r2SCAN meta-GGA predicts that a fluorine interstitial defect (Fᵢ) in Zn₄Ni₁₅Mn (P4/mmm, no. 123) has an E_b of one added F atom of -0.35 eV, an excess volume of the cell with one added F atom over the pristine cell of 15.5 Å^3 and a difference in total cell magnetic moment (with minus without one interstitial F atom) of 0.87 Bohr magnetons.